According to r2SCAN, Hf5GaSn3 (space group P63/mcm, no. 193) has an ω_max of 230 cm-1, a first moment of the normalized phonon density of states of 131 cm-1, an equivalent Debye temperature for the first phonon frequency moment of 251 K, a largest phonon DOS gap of 0 cm-1, a phonon zero-point energy E_ZP of 24.3 meV/atom and a c_V(298 K) of 0.164 J/(g K).
At the r²SCAN+U level, Mg14CoVO16 (space group P4/mmm, no. 123) shows an ω_max of 692 cm-1, a highest zone-center longitudinal optical phonon frequency of 686 cm-1, a first moment of the normalized phonon density of states of 390 cm-1, an equivalent Debye temperature for the first phonon frequency moment of 748 K, a largest phonon DOS gap of 0 cm-1 and a phonon zero-point energy E_ZP of 72.5 meV/atom.
According to r²SCAN+rVV10, ZnSnAs2 (space group R3m, no. 160) (remark: may be too low, without LO-TO splitting) has an ω_max of 257 cm-1.
According to r2SCAN, LiSr3As2H (space group Pnma, no. 62) has an ω_max of 918 cm-1, a first moment of the normalized phonon density of states of 249 cm-1, an equivalent Debye temperature for the first phonon frequency moment of 478 K, a largest phonon DOS gap of 325 cm-1, a phonon zero-point energy E_ZP of 46.4 meV/atom and a c_V(298 K) of 0.354 J/(g K).
According to r²SCAN+rVV10, Rb3PbCl5 (space group Pnma) has an ω_max of 225 cm-1, a highest zone-center longitudinal optical phonon frequency of 225 cm-1, a first moment of the normalized phonon density of states of 105 cm-1, an equivalent Debye temperature for the first phonon frequency moment of 202 K, a largest phonon DOS gap of 0 cm-1 and a phonon zero-point energy E_ZP of 19.6 meV/atom.
At the r2SCAN level, CuInSiS4 (space group I-4, no. 82) shows an ω_max of 543 cm-1, a highest zone-center longitudinal optical phonon frequency of 543 cm-1, a first moment of the normalized phonon density of states of 241 cm-1, an equivalent Debye temperature for the first phonon frequency moment of 462 K, a largest phonon DOS gap of 76 cm-1 and a phonon zero-point energy E_ZP of 44.7 meV/atom.
According to r2SCAN, Na2S2O3 (space group P21/c, no. 14) has an ω_max of 1175 cm-1, a highest zone-center longitudinal optical phonon frequency of 1175 cm-1, a first moment of the normalized phonon density of states of 376 cm-1, an equivalent Debye temperature for the first phonon frequency moment of 721 K, a largest phonon DOS gap of 301 cm-1 and a phonon zero-point energy E_ZP of 69.9 meV/atom.
At the r²SCAN+rVV10 level, spinel Y2MgSe4 shows an ω_max of 292 cm-1, a highest zone-center longitudinal optical phonon frequency of 292 cm-1, a first moment of the normalized phonon density of states of 151 cm-1, an equivalent Debye temperature for the first phonon frequency moment of 290 K, a largest phonon DOS gap of 0 cm-1 and a phonon zero-point energy E_ZP of 28.2 meV/atom.
According to r2SCAN, YCuMgSe3 (space group P21/m, no. 11) has an ω_max of 281 cm-1, a highest zone-center longitudinal optical phonon frequency of 278 cm-1, a first moment of the normalized phonon density of states of 146 cm-1, an equivalent Debye temperature for the first phonon frequency moment of 280 K, a largest phonon DOS gap of 0 cm-1 and a phonon zero-point energy E_ZP of 27.2 meV/atom.
At the r2SCAN level, Cu2HgSnTeS3 (space group Cm, no. 8) (remark: may be too low, without LO-TO splitting) shows an ω_max of 329 cm-1.
At the r2SCAN level, Cu2Al2TeS3 (space group C2, no. 5) shows an ω_max of 468 cm-1, a highest zone-center longitudinal optical phonon frequency of 468 cm-1, a first moment of the normalized phonon density of states of 223 cm-1, an equivalent Debye temperature for the first phonon frequency moment of 428 K, a largest phonon DOS gap of 47 cm-1 and a phonon zero-point energy E_ZP of 41.5 meV/atom.
At the r2SCAN level, CaNbF7 (space group P21/m, no. 11) shows an ω_max of 701 cm-1, a highest zone-center longitudinal optical phonon frequency of 701 cm-1, a first moment of the normalized phonon density of states of 302 cm-1, an equivalent Debye temperature for the first phonon frequency moment of 579 K, a largest phonon DOS gap of 11 cm-1 and a phonon zero-point energy E_ZP of 56.1 meV/atom.
At the r2SCAN level, InSiO3 (space group P-31m) shows an ω_max of 921 cm-1, a highest zone-center longitudinal optical phonon frequency of 921 cm-1, a first moment of the normalized phonon density of states of 462 cm-1, an equivalent Debye temperature for the first phonon frequency moment of 886 K, a largest phonon DOS gap of 6 cm-1 and a phonon zero-point energy E_ZP of 85.9 meV/atom.
According to r2SCAN, KYP4O12 (space group C2/c, no. 15) has an ω_max of 1356 cm-1, a first moment of the normalized phonon density of states of 511 cm-1, an equivalent Debye temperature for the first phonon frequency moment of 980 K, a largest phonon DOS gap of 99 cm-1, a phonon zero-point energy E_ZP of 95.0 meV/atom and a c_V(298 K) of 0.648 J/(g K).
According to r2SCAN, AgMnTiS4 (space group Imma) (remark: has imaginary modes; may be too low, without LO-TO splitting) has an ω_max of 376 cm-1.
According to r2SCAN, Cu3Si (space group I4/mmm, no. 139) has an ω_max of 299 cm-1, a first moment of the normalized phonon density of states of 186 cm-1, an equivalent Debye temperature for the first phonon frequency moment of 356 K, a largest phonon DOS gap of 0 cm-1, a phonon zero-point energy E_ZP of 34.5 meV/atom and a c_V(298 K) of 0.424 J/(g K).
At the r²SCAN+rVV10 level, SnS2O6F2 (space group P21/c, no. 14) shows an ω_max of 1357 cm-1, a highest zone-center longitudinal optical phonon frequency of 1357 cm-1, a first moment of the normalized phonon density of states of 468 cm-1, an equivalent Debye temperature for the first phonon frequency moment of 898 K, a largest phonon DOS gap of 245 cm-1 and a phonon zero-point energy E_ZP of 87.1 meV/atom.
According to r²SCAN+rVV10, AgAl5Se8 (space group P-42m, no. 111) has an ω_max of 430 cm-1, a highest zone-center longitudinal optical phonon frequency of 430 cm-1, a first moment of the normalized phonon density of states of 201 cm-1, an equivalent Debye temperature for the first phonon frequency moment of 385 K, a largest phonon DOS gap of 67 cm-1 and a phonon zero-point energy E_ZP of 37.3 meV/atom.
At the r²SCAN+U level, Ni2CrTi3(PO4)6 (space group R3, no. 146) shows an ω_max of 1259 cm-1, a highest zone-center longitudinal optical phonon frequency of 1259 cm-1, a first moment of the normalized phonon density of states of 497 cm-1, an equivalent Debye temperature for the first phonon frequency moment of 954 K, a largest phonon DOS gap of 233 cm-1 and a phonon zero-point energy E_ZP of 92.5 meV/atom.
At the r²SCAN+rVV10 level, C6H8N2 (space group P21/c, no. 14) shows an ω_max of 3127 cm-1, a first moment of the normalized phonon density of states of 1216 cm-1, an equivalent Debye temperature for the first phonon frequency moment of 2332 K, a largest phonon DOS gap of 1417 cm-1, a phonon zero-point energy E_ZP of 226.1 meV/atom and a c_V(298 K) of 1.27 J/(g K).
At the r²SCAN+U level, Sr3ScCrO6 (space group R-3c, no. 167) shows an ω_max of 628 cm-1, a first moment of the normalized phonon density of states of 312 cm-1, an equivalent Debye temperature for the first phonon frequency moment of 598 K, a largest phonon DOS gap of 0 cm-1, a phonon zero-point energy E_ZP of 58.0 meV/atom and a c_V(298 K) of 0.489 J/(g K).
At the r²SCAN+U level, Ba6Ni5O15 (space group R32) shows an ω_max of 664 cm-1, a highest zone-center longitudinal optical phonon frequency of 656 cm-1, a first moment of the normalized phonon density of states of 323 cm-1, an equivalent Debye temperature for the first phonon frequency moment of 619 K, a largest phonon DOS gap of 38 cm-1 and a phonon zero-point energy E_ZP of 60.0 meV/atom.
At the r²SCAN+U level, MgMnO3 (space group Pnma, no. 62) shows an ω_max of 775 cm-1, a first moment of the normalized phonon density of states of 407 cm-1, an equivalent Debye temperature for the first phonon frequency moment of 781 K, a largest phonon DOS gap of 24 cm-1, a phonon zero-point energy E_ZP of 75.7 meV/atom and a c_V(298 K) of 0.707 J/(g K).
In experiments on MnF2 (rutile, P42/mnm), the Debye temperature is 402.7 K (300 K, from elastic constants, Hill average of single-crystal constants, pulse ultrasonic). At the r²SCAN+U level, α-PbCl2-type MnF2 shows an ω_max of 458 cm-1, a highest zone-center longitudinal optical phonon frequency of 458 cm-1, a first moment of the normalized phonon density of states of 246 cm-1, an equivalent Debye temperature for the first phonon frequency moment of 471 K, a largest phonon DOS gap of 0 cm-1 and a phonon zero-point energy E_ZP of 45.7 meV/atom.
According to r²SCAN+rVV10, Ge3Sb2O9 (space group P63/m, no. 176) has an ω_max of 928 cm-1, a highest zone-center longitudinal optical phonon frequency of 928 cm-1, a first moment of the normalized phonon density of states of 378 cm-1, an equivalent Debye temperature for the first phonon frequency moment of 726 K, a largest phonon DOS gap of 211 cm-1 and a phonon zero-point energy E_ZP of 70.4 meV/atom.
According to r2SCAN, VCoAs (space group Pnma, no. 62) (remark: may be too low, without LO-TO splitting) has an ω_max of 324 cm-1.
At the r²SCAN+rVV10 level, Na2ZnGe2Se6 (space group I4/mcm) shows an ω_max of 318 cm-1, a first moment of the normalized phonon density of states of 146 cm-1, an equivalent Debye temperature for the first phonon frequency moment of 279 K, a largest phonon DOS gap of 39 cm-1, a phonon zero-point energy E_ZP of 27.1 meV/atom and a c_V(298 K) of 0.356 J/(g K).
According to r²SCAN+U, BaNd2Mn2O7 (space group I4/mmm, no. 139) (remark: has imaginary modes; may be too low, without LO-TO splitting) has an ω_max of 605 cm-1.
At the r2SCAN level, Eu2TiO5 (space group Pnma) shows an ω_max of 851 cm-1, a highest zone-center longitudinal optical phonon frequency of 851 cm-1, a first moment of the normalized phonon density of states of 329 cm-1, an equivalent Debye temperature for the first phonon frequency moment of 631 K, a largest phonon DOS gap of 64 cm-1 and a phonon zero-point energy E_ZP of 61.2 meV/atom.
According to r²SCAN+rVV10, AgAlSnTe4 (space group I-4, no. 82) has an ω_max of 328 cm-1, a highest zone-center longitudinal optical phonon frequency of 324 cm-1, a first moment of the normalized phonon density of states of 127 cm-1, an equivalent Debye temperature for the first phonon frequency moment of 243 K, a largest phonon DOS gap of 60 cm-1 and a phonon zero-point energy E_ZP of 23.6 meV/atom.
According to r2SCAN, tetragonal LiYF4 has an ω_max of 587 cm-1, a highest zone-center longitudinal optical phonon frequency of 587 cm-1, a first moment of the normalized phonon density of states of 292 cm-1, an equivalent Debye temperature for the first phonon frequency moment of 560 K, a largest phonon DOS gap of 10 cm-1 and a phonon zero-point energy E_ZP of 54.3 meV/atom.
At the r²SCAN+rVV10 level, CdZnTe2 (space group Cm, no. 8) shows an ω_max of 193 cm-1, a highest zone-center longitudinal optical phonon frequency of 193 cm-1, a first moment of the normalized phonon density of states of 113 cm-1, an equivalent Debye temperature for the first phonon frequency moment of 217 K, a largest phonon DOS gap of 0 cm-1 and a phonon zero-point energy E_ZP of 21.1 meV/atom.